First-principles data

Within DFT (r2SCAN), MgIn2SiAs4 (space group I-42m) is found to have a crystallographic density Dx of 4.67 g/cm^3, an E_compound − E_competing phases of 6 meV per atom and a cohesive energy Ec of 3.23 eV atom⁻¹.

Y2NH3 (space group I-42d) was studied in DFT (r2SCAN), where its magnetic moment per atom equals 0.00 μB per atom.

In2SbSe2 (space group C2/m) was studied in r2SCAN+rVV10, where its crystallographic density Dx equals 5.99 g/cm^3, its E_compound − E_competing phases equals 1 meV per atom and its cohesive energy Ec equals 3.22 eV atom⁻¹.

BaAg2SiSe3S (space group Cm) was studied in DFT (r2SCAN), where its magnetic moment per atom equals 0.00 μB per atom.

LiCaAs (space group Pnma) was studied in r2SCAN+rVV10, where its crystallographic density Dx equals 3.34 g/cm^3, its E_compound − E_competing phases equals -85 meV per atom and its cohesive energy Ec equals 3.54 eV atom⁻¹.

Within DFT (r2SCAN), Mn4Fe3Ga2 (space group P-1) is found to have a magnetic moment per atom of 0.00 μB per atom.

Within DFT (r2SCAN), a (3-1-24)-oriented surface of SrLa6ThZr6N14 (space group R-3) is found to have a vacuum work function of 1.57 eV.

NaCu9 (space group P-3) was studied in r2SCAN+rVV10, where its magnetic moment per atom equals 0.00 μB per atom.